Formula  Space group  Functional  Highest polar longitudinal frequency [cm-1]
Cd2ZnTe2Se  Cmc21, orthorhombic  r2SCAN and r2SCAN+rVV10  223
SrAl2O4  C2, monoclinic  DFT-r2SCAN  946
Na2ZnGeO4  Pc, monoclinic  DFT-r2SCAN  796
FeAsO4  Imma, orthorhombic  r2SCAN+U and HSE06  990
WSb2O6  P-1, triclinic  DFT-r2SCAN  950
Zn2HfO4  C2/m  DFT-r2SCAN  712
Ca3Al2As4  C2/c, monoclinic  DFT-r2SCAN  367
Ba2GeS3F2  Pnma, orthorhombic  DFT-r2SCAN  466
ZnBeS2  Pna21, orthorhombic  DFT-r2SCAN  605
LaSbS3  P21/c, monoclinic  r2SCAN and r2SCAN+rVV10  369
double perovskite La2MgZrO6  -  DFT-r2SCAN  647
CrPSeS3  C2/m, monoclinic  r2SCAN+rVV10 and HSE06  604
Na5Nd4Ge4O16F  I-4, tetragonal  DFT-r2SCAN  838
AgAuF6  R-3, rhombohedral  DFT-r2SCAN  590
MgV2Se4  C2/m, monoclinic  r2SCAN and PBEsol+U  321
TiTaSbO6  P-1, triclinic  DFT-r2SCAN  897